ordered Mg0.5Cd0.5Sn0.5Ge0.5O3 (No. 146) was studied in HSE06@PBE, where its calculated band-gap energy equals 3.18 eV.